ZrTiSe4 in P2/m, substitutional Mg on the Ti site (Mg(Ti)), substituted fraction x = 1/4 by PBEsol => mean density of states in a window of roughly ±0.4 eV centred on EF 0.314 states/eV per atom
Pd3S4 in Fd-3m, substitutional Se on the S site (Se(S)), substituted fraction x = 1/32 by optB88-vdW => mean density of states in a window of roughly ±0.4 eV centred on EF 0.461 states/eV per atom
VFe2Ni in P4/mmm, neutral vacancy on the Ni sublattice (v(Ni)), periodic cell with 32 atoms by r2SCAN (remark: doubtful) => average nearest-neighbor outward relaxation at the defect site -0.029 Å, largest displacement of a host atom 0.102 Å
Ta2Mo9 (100) in P-1, 15.5 Å thick layer by HSE06 => mean density of states in a window of roughly ±0.2 eV centred on EF 0.605 states/eV per atom
Ti4InGeN2 in P-6m2 by PBEsol => elastic constant C33 277.6 GPa, elastic constant C44 116.2 GPa, Poisson's ratio (Voigt–Reuss–Hill average) 0.268, speed of sound (longitudinal, polycrystalline) 6.715 km/s, aggregate shear-wave velocity VS 3.781 km/s, Debye temperature from elastic wave velocities 529.4 K
Mo2V2S7Se in P3m1, substitutional Sc on the Mo site (Sc(Mo)) (site 1 of 2), substituted fraction x = 1/6 by HSE06+D3(BJ) => ΔE_sub 0.5 eV
Ag3PO4 in R3c, substitutional Ge on the P site (Ge(P)), substituted fraction x = 1/8 by SG4 (remark: doubtful: it includes the strain energy of another functional's geometry) => ΔE_sub 3.3 eV
Y6AsSb5 in C2/m by HSE06 => mean density of states in a window of roughly ±0.4 eV centred on EF 0.089 states/eV per atom